Calculated properties

a-InGaZnO₄ (cooling rate 3 K/ps), O atom (bonded to 1 Ga and 2 Zn; 2.87 Å from the defect) at interstitial H (charge -1; as a hydroxyl; nearest metals Ga at 2.4 Å, Zn at 2.5 Å, Zn at 2.9 Å, Zn at 2.9 Å and Ga at 3.1 Å) by r²SCAN (remark: not checked against measurements; a learned potential made the glass; metals trap two of the electrons, and in HSE06 such forms are almost never as stable as charge +1; without the cell's charged background, about 0.2 eV higher per unit of positive charge; with the core hole its sign may differ) => initial-state contribution to the O 1s binding energy shift from the average over O atoms in the defect-free film -0.14 eV, initial-state ΔBE(O 1s) vs. the same atom without the defect 0.15 eV